Computed values

the reaction Ru(dmpd)2* → Ru(CH3C(CH)CHC(CH2)CH3)(dmpd)* + H* on Ru(10-15) precovered with 11.8 H per nm², 1.69 nm² cell, dmpd: 2,4-dimethylpentadienyl by harmonic transition-state theory on rev-vdW-DF2 (remark: this method missed its lab check on clean surfaces' barriers; may be too fast, as any rise to the separated fragments isn't counted) -> log10 of the reactive sticking coefficient at 300 °C, neglecting site blocking by the layer 0.0